Computed values

Q: What does LDA on r2SCAN+rVV10 geometries give for a shorted FeCAP made of (001)-oriented Pca21 Hf0.5Zr0.5O2 and (100)-oriented, oxygen-terminated IrO2 electrodes (8 cation planes thick, ordered alloy, rutile IrO2 strained to fit the film, abrupt single-domain model, polarization counted from cubic fluorite, with 1 O added for each outermost cation at its top interface) (remark: not checked against measurements)?
A: The energy difference between the polarities (polarized up minus down) is -1.03 J/m².